[r²SCAN+rVV10] BaMnP₂O₇ (P1̄), neutral antisite P on the Mn sublattice (PMn), 44 atoms per supercell, pure elements as reference: E_f = 4.56 eV